{"formula": "La2MgZnTe5", "sg": "Cmc21", "xc": "r2SCAN+rVV10 shifted to the HSE06 gap", "long-wavelength limit of the optical refractive index n∞": 3.10, "clamped-ion dielectric permittivity ε(∞)": 9.59, "RI at 589 nm": 3.57, "static electronic birefringence": 0.043, "birefringence at 589 nm": 0.031, "direct optical absorption onset E_onset at 1 μm⁻¹ [eV]": 1.61}
{"formula": "C7H9N", "sg": "Fdd2", "xc": "r2SCAN+rVV10 shifted to the HSE06 gap", "long-wavelength limit of the optical refractive index n∞": 1.69, "clamped-ion dielectric permittivity ε(∞)": 2.87, "RI at 589 nm": 1.73, "static electronic birefringence": 0.265, "birefringence at 589 nm": 0.296, "Abbe number": 28}
{"formula": "C2H6O6P2Pu", "sg": "P21/c", "xc": "r2SCAN+rVV10 shifted to the HSE06 gap", "long-wavelength limit of the optical refractive index n∞": 1.67, "clamped-ion dielectric permittivity ε(∞)": 2.78, "RI at 589 nm": 1.69, "static electronic birefringence": 0.040, "birefringence at 589 nm": 0.048, "Abbe number": 33}
{"formula": "RbLa(CO3)2", "sg": "C2/c", "xc": "r2SCAN shifted to the HSE06 gap", "long-wavelength limit of the optical refractive index n∞": 1.64, "clamped-ion dielectric permittivity ε(∞)": 2.69, "RI at 589 nm": 1.66, "static electronic birefringence": 0.116, "birefringence at 589 nm": 0.121, "Abbe number": 56}
{"formula": "NaVCl4", "sg": "C2/c", "xc": "r2SCAN+U+rVV10 shifted to the HSE06 gap", "long-wavelength limit of the optical refractive index n∞": 1.81, "clamped-ion dielectric permittivity ε(∞)": 3.28, "RI at 589 nm": 1.87, "static electronic birefringence": 0.123, "birefringence at 589 nm": 0.160, "direct optical absorption onset E_onset at 1 μm⁻¹ [eV]": 2.88}
{"formula": "C17H13NO4", "sg": "P21", "xc": "r2SCAN+rVV10 shifted to the HSE06 gap", "long-wavelength limit of the optical refractive index n∞": 1.87, "clamped-ion dielectric permittivity ε(∞)": 3.50, "RI at 589 nm": 1.96, "static electronic birefringence": 0.417, "birefringence at 589 nm": 0.511, "Abbe number": 11}
{"formula": "K3Ac3ZrS8", "sg": "R-3m", "xc": "r2SCAN+rVV10 shifted to the HSE06 gap", "long-wavelength limit of the optical refractive index n∞": 2.15, "clamped-ion dielectric permittivity ε(∞)": 4.60, "RI at 589 nm": 2.27, "static electronic birefringence": 0.156, "birefringence at 589 nm": 0.202, "Abbe number": 11}
{"formula": "Ca2BiTaO6", "sg": "P21/m", "xc": "r2SCAN shifted to the HSE06 gap", "long-wavelength limit of the optical refractive index n∞": 2.21, "clamped-ion dielectric permittivity ε(∞)": 4.90, "RI at 589 nm": 2.31, "static electronic birefringence": 0.101, "birefringence at 589 nm": 0.131, "direct optical absorption onset E_onset at 1 μm⁻¹ [eV]": 2.88}
{"formula": "HgCrF5", "sg": "C2/c", "xc": "r2SCAN+U shifted to the HSE06 gap", "long-wavelength limit of the optical refractive index n∞": 1.62, "clamped-ion dielectric permittivity ε(∞)": 2.62, "RI at 589 nm": 1.64, "static electronic birefringence": 0.068, "birefringence at 589 nm": 0.075, "Abbe number": 42}
{"formula": "CsCrSn2Br8", "sg": "P-1", "xc": "r2SCAN+U+rVV10 shifted to the HSE06 gap", "long-wavelength limit of the optical refractive index n∞": 2.10, "clamped-ion dielectric permittivity ε(∞)": 4.40, "RI at 589 nm": 2.21, "static electronic birefringence": 0.088, "birefringence at 589 nm": 0.103, "direct optical absorption onset E_onset at 1 μm⁻¹ [eV]": 2.56}
{"formula": "Li4Cu3CrO8", "sg": "R-3m", "xc": "r2SCAN shifted to the HSE06 gap", "long-wavelength limit of the optical refractive index n∞": 2.69, "clamped-ion dielectric permittivity ε(∞)": 7.23, "RI at 589 nm": 3.59, "static electronic birefringence": 0.539, "birefringence at 589 nm": 1.647, "direct optical absorption onset E_onset at 1 μm⁻¹ [eV]": 1.63}
{"formula": "CsZnPO4", "sg": "Pna21", "xc": "r2SCAN shifted to the HSE06 gap", "long-wavelength limit of the optical refractive index n∞": 1.60, "clamped-ion dielectric permittivity ε(∞)": 2.57, "RI at 589 nm": 1.61, "static electronic birefringence": 0.005, "birefringence at 589 nm": 0.005, "Abbe number": 69}
{"formula": "Ga2Te3", "sg": "C2/m", "xc": "r2SCAN+rVV10 shifted to the HSE06 gap", "long-wavelength limit of the optical refractive index n∞": 3.28, "clamped-ion dielectric permittivity ε(∞)": 10.8, "RI at 589 nm": 3.73, "static electronic birefringence": 0.576, "birefringence at 589 nm": 0.828, "direct optical absorption onset E_onset at 1 μm⁻¹ [eV]": 0.89}
{"formula": "MnCrF4", "sg": "P21/c", "xc": "r2SCAN+U shifted to the HSE06 gap", "long-wavelength limit of the optical refractive index n∞": 1.52, "clamped-ion dielectric permittivity ε(∞)": 2.32, "RI at 589 nm": 1.54, "static electronic birefringence": 0.013, "birefringence at 589 nm": 0.015, "Abbe number": 54}
{"formula": "Ag3VS4", "sg": "Pmn21", "xc": "r2SCAN shifted to the HSE06 gap", "long-wavelength limit of the optical refractive index n∞": 3.07, "clamped-ion dielectric permittivity ε(∞)": 9.43, "RI at 589 nm": 3.81, "static electronic birefringence": 0.100, "birefringence at 589 nm": 1.065, "direct optical absorption onset E_onset at 1 μm⁻¹ [eV]": 1.77}
{"formula": "CsZnH3", "sg": "P21/c", "xc": "r2SCAN shifted to the HSE06 gap", "long-wavelength limit of the optical refractive index n∞": 1.71, "clamped-ion dielectric permittivity ε(∞)": 2.91, "RI at 589 nm": 1.75, "static electronic birefringence": 0.013, "birefringence at 589 nm": 0.018, "Abbe number": 25}
{"formula": "FrCuCoS2", "sg": "I-4m2", "xc": "r2SCAN shifted to the HSE06 gap", "long-wavelength limit of the optical refractive index n∞": 2.39, "clamped-ion dielectric permittivity ε(∞)": 5.69, "RI at 589 nm": 2.63, "static electronic birefringence": 0.332, "birefringence at 589 nm": 0.539, "direct optical absorption onset E_onset at 1 μm⁻¹ [eV]": 2.59}
{"formula": "MgMnSe2", "sg": "Pna21", "xc": "r2SCAN+rVV10 shifted to the HSE06 gap", "long-wavelength limit of the optical refractive index n∞": 2.23, "clamped-ion dielectric permittivity ε(∞)": 4.97, "RI at 589 nm": 2.35, "static electronic birefringence": 0.027, "birefringence at 589 nm": 0.036, "Abbe number": 14}
{"formula": "AgMgRhF6", "sg": "P-31c", "xc": "r2SCAN shifted to the HSE06 gap", "long-wavelength limit of the optical refractive index n∞": 1.64, "clamped-ion dielectric permittivity ε(∞)": 2.68, "RI at 589 nm": 1.67, "static electronic birefringence": 0.015, "birefringence at 589 nm": 0.011, "Abbe number": 22}
{"formula": "MnPS4", "sg": "P-1", "xc": "r2SCAN+rVV10 shifted to the HSE06 gap", "long-wavelength limit of the optical refractive index n∞": 2.71, "clamped-ion dielectric permittivity ε(∞)": 7.37, "RI at 589 nm": 3.04, "static electronic birefringence": 0.608, "birefringence at 589 nm": 1.572, "direct optical absorption onset E_onset at 1 μm⁻¹ [eV]": 1.38}
{"formula": "C7H4O3S", "sg": "P21/c", "xc": "r2SCAN+rVV10 shifted to the HSE06 gap", "long-wavelength limit of the optical refractive index n∞": 1.85, "clamped-ion dielectric permittivity ε(∞)": 3.42, "RI at 589 nm": 1.91, "static electronic birefringence": 0.539, "birefringence at 589 nm": 0.607, "Abbe number": 20}
{"formula": "SeS", "sg": "C2", "xc": "r2SCAN+rVV10 shifted to the HSE06 gap", "long-wavelength limit of the optical refractive index n∞": 2.63, "clamped-ion dielectric permittivity ε(∞)": 6.92, "RI at 589 nm": 3.00, "static electronic birefringence": 0.440, "birefringence at 589 nm": 0.712, "direct optical absorption onset E_onset at 1 μm⁻¹ [eV]": 2.48}
{"formula": "K3Mg2USe6", "sg": "C2/m", "xc": "r2SCAN+rVV10 shifted to the HSE06 gap", "long-wavelength limit of the optical refractive index n∞": 2.32, "clamped-ion dielectric permittivity ε(∞)": 5.39, "RI at 589 nm": 2.55, "static electronic birefringence": 0.141, "birefringence at 589 nm": 0.245, "direct optical absorption onset E_onset at 1 μm⁻¹ [eV]": 2.49}
{"formula": "CoGeS", "sg": "P21", "xc": "r2SCAN shifted to the HSE06 gap", "long-wavelength limit of the optical refractive index n∞": 4.57, "clamped-ion dielectric permittivity ε(∞)": 20.9, "RI at 589 nm": 4.65, "static electronic birefringence": 0.220, "birefringence at 589 nm": 0.537, "direct optical absorption onset E_onset at 1 μm⁻¹ [eV]": 1.04}